[HISS+SOC] ZrTaSeTe3 (space group P3m1), -0.5% biaxial strain in the (0001) plane: calculated band gap = 0.00 eV
[WC] BaLaCuSe3 (space group Cmcm, #63): average volume per atom = 27.2 Å^3/atom
[HSE06] LaYV2O8 (space group I-4m2, #119), at 3 GPa: calculated band gap = 4.63 eV
[PET-OMAD-S (machine-learned potential)] In2Ga5P7 (space group R3m, #160): C44 = 32.35 GPa, Poisson's ratio from the Hill-averaged bulk and shear moduli = 0.280, HV (empirical estimate) = 5.685 GPa, longitudinal sound speed in the polycrystalline material = 5.310 km s⁻¹, isotropic aggregate VS = 2.936 km s⁻¹, Debye temperature (elastic) = 349.8 K
[r2SCAN] CdZn3Se3Te (space group Cm, #8): average volume per atom = 25.6 Å^3/atom
[HSE06] AgCu2SbTe4 (space group I-42m, #121), +0.75% biaxial strain in the (110) plane: total energy per atom referenced to zero strain = 0.882 meV/atom, mean in-plane stress σ∥ (positive = tensile) = 0.626 GPa
[r2SCAN] MgZnSSe (space group R3m, #160): average volume per atom = 22.7 Å^3/atom
[r2SCAN] Ga3N2As (space group P3m1), +2% biaxial strain in the (10-10) plane (remark: without LO-TO splitting): maximum zone-center phonon frequency (no LO-TO splitting) = 630 1/cm
[PBEsol] Mo5Ru (space group P4/mmm, #123), on the lattice of Ta5Ru: (ρλ)_c = 13.94 10⁻¹⁶ Ω m²
[r2SCAN] LaHgPO (space group P4/nmm, #129): harmonic mean of the directional hole effective masses = 0.364 m_0
[HSE06] MoPt5 (space group Cmmm): formation energy from the elements = -0.23 eV per atom
[HSE06] Cd6HgTe7 (space group R3m): calculated direct band gap = 1.083 eV
[AM05] Cs2BaZn2Se4 (space group C2/m, #12): me* = 0.24 m_0
[r2SCAN] Nb8Hf (space group I4/mmm, #139): frequency of the lowest Γ-point optical mode (negative values denote imaginary frequencies) = 87.74 1/cm
[PET-OMat-S+D3(BJ) (machine-learned potential)] CdGa4Bi4Te (space group R3m, #160) (remark: without LO-TO splitting): maximum zone-center phonon frequency (no LO-TO splitting) = 191 1/cm
[PBEsol] LiFeF4 (space group Cmmm), +1.6% uniaxial strain along [100]: calculated band gap = 0.86 eV